With optB88-vdW//r2SCAN+rVV10, we obtain for the reaction HfCp2Cl2 → C10H9Cl2Hf* + H* (by C-H scission, with the H going to the surface's N; HfCp2Cl2 = dichlorobis(cyclopentadienyl)hafnium) on clean TiN(100) surface (lateral cell area: 1.16 nm²) (remark: r2SCAN+rVV10 missed its lab check on barriers) an activation barrier from the adsorbed state of 0.89 eV and a transition-state energy relative to the separated reactants of -0.35 eV.